DFT results

Compound & Symmetry & Functional & Remark & Energy of formation [eV/atom] \\
\hline
MoNi3 & P6_3/mmc & GAM & - & 0.04 \\
Hf3Ti3GeSi2 & P-62m & PET-OMat-S (machine-learned potential) & - & -0.69 \\
Mg3VIr4 & R-3m & DFT-LDA & doubtful: it includes the strain energy of another functional's geometry & -0.42 \\
BaVO3 & Cmmm & r2SCAN+rVV10 & - & -3.02 \\